Simulation summary

| Compound | Space group | System | Theory | Remark | Result |
|---|---|---|---|---|---|
| ordered Mg0.5Cd0.5Te | R3m, #160 | - | mBEEF | doubtful: it includes the strain energy of another functional's geometry | formation energy -0.79 eV per atom |
| V4Mo2MnFe | Pmm2, #25 | - | PET-OMat-S (machine-learned potential) | - | volume 13.2 Å³ per atom |
| La8Zn (110) | I4/mmm, #139 | 15.1 Å film | hybrid DFT (HSE06) | doubtful | density of states within about 0.2 eV of the Fermi level 1.050 states/eV per atom |
| Y5Ru2Au | Fmmm, #69 | - | MS1 | - | density of states within about 0.4 eV of the Fermi level 0.765 states/eV per atom |
| SrYCuS3 | Cmcm | neutral Sr-on-Y antisite, 36-atom cell, from the pure elements | DFT (r2SCAN) | - | formation energy 2.15 eV |
| Cd8O2Se5S | P1, #1 | - | DFT (r2SCAN) | - | mean electron effective mass 0.09 electron masses |
| Ga2AlN2As | Pm, #6 | neutral N vacancy defect (site 2 of 4), 24-atom cell, from the pure elements | DFT-PBEsol | - | formation energy 2.02 eV |
| Zr2NbCN2 | I4/mmm | neutral Zr vacancy, 30-atom cell, from the pure elements | r2SCAN+SOC | doubtful: it includes the strain energy of another functional's geometry | formation energy 3.26 eV |
| CsTlTaCl6 | P3m1 | - | DFT (r2SCAN) | - | volume 29.2 Å³ per atom |
| MnFe3B4 | Pmm2 | neutral Mn-on-Fe antisite (site 2 of 3), 32-atom cell, from the pure elements | DFT-PBEsol | - | formation energy -0.20 eV |
| Na4TlI5 | Immm, #71 | - | PBEsol+D3 | - | theoretical smallest direct gap 3.152 eV |
| LiSn2BiSe4 | P2/m, #10 | neutral Li on the Bi site, 32-atom cell, from the pure elements | DFT-PBEsol | - | formation energy -0.97 eV |
| In3Ga3As2Sb4 | P3m1, #156 | Cd on the In site (site 1 of 3), 1 in 9 | hybrid DFT (HSE06) | doubtful: it includes the strain energy of another functional's geometry | substitution energy 0.55 eV |
| In2Al3P4As | Imm2 | - | PET-OMAD-S (machine-learned potential) | - | volume 22.7 Å³ per atom |
| TaNbS4 | I41md | - | DFT-PBEsol | doubtful: the cell and its end members may not have kept one structure | energy of mixing from NbS2 and TaS2 in the P42/mnm structure -3.212 meV/atom |
| LaLuO3 | P63/mmc | (11-20) surface, 7.6 Å film | hybrid DFT (HSE06) | - | mean distance to the nearest neighbour 2.168 Å; distance between the film's outermost nuclei 5.760 Å; shortest distance between two atoms 2.036 Å |